Within r²SCAN, cubic Yb4Rh7As6 in Im-3m, cubic is found to have a v_F,rms of 1.18 ×10⁵ m/s, a ρ·λ of 23.2 ×10⁻¹⁶ Ω m² and a spin polarization P of the electric current of 39 %.

Within r²SCAN, monoclinic CaVOS2 in C2/m, monoclinic is found to have a v_F,rms of 2.58 ×10⁵ m/s, a ρ·λ of 113 ×10⁻¹⁶ Ω m² and a min. plasma freq. of 0.74 eV.